| crystal | space group | case | theory | remark | result |
|---|---|---|---|---|---|
| LiLuTe2 | I41/amd | - | hybrid DFT (HSE06) | - | computed band-gap energy 1.61 eV |
| KCaBi | Pnma | - | DFT (r2SCAN) | - | crystal density 4.20 g/cm^3; formation energy ΔEcp relative to the most competing phases -64 meV/atom; E_coh 2.62 eV/atom |
| GeO6SbSc | P321 | - | DFT (r2SCAN) | - | crystal density 5.67 g/cm^3; formation energy ΔEcp relative to the most competing phases 33 meV/atom; E_coh 5.33 eV/atom |
| Br2CdF2K2 | I4/mmm | - | hybrid DFT (HSE06) | - | computed band-gap energy 4.63 eV |
| Al4NiTb | Cmcm | H at an interstitial site | DFT (r2SCAN) | 4f moments left out | H binding energy (one added atom) -0.21 eV; lattice volume expansion due to a single hydrogen interstitial 2.2 Å^3; ΔM_tot of the cell on adding one H atom 0.00 μ_B |
| BaLi2O2 | Pnma | (210) slab | DFT (r2SCAN) | - | surface energy 0.68 J m-2 |
| ordered Hg0.5Cd0.5O | C2/m | - | r²SCAN+rVV10 | - | ΔEf -0.89 eV/atom |
| GaRb3Te3 | C2/m | - | DFT (r2SCAN) | - | ΔEf -1.06 eV/atom |
| C2CeTa | Pmmn | - | DFT (r2SCAN) | the magnetic order is undecided | largest atomic magnetic moment 0.57 μ_B; magnetization 0.13 T; magnitude of the spin polarization at the Fermi level 70 % |
| Bi2Ca | Cmcm | (130) slab | DFT (PBE) | - | surface energy 0.42 J m-2 |
| BAs grown at 875 °C (anion share 0.6) with Be at a doping level of 10^19.67 cm⁻³ | - | - | HSE (25% exact exchange, 33% in cubic BN) defect energies in mass action | in holes, at the solubility limit | log₁₀ of the upper limit on doping in cm⁻³ 18.95 |
| AcCaI3Te | P21/m | - | r²SCAN+rVV10 | - | crystal density 5.41 g/cm^3; formation energy ΔEcp relative to the most competing phases 27 meV/atom; E_coh 4.00 eV/atom |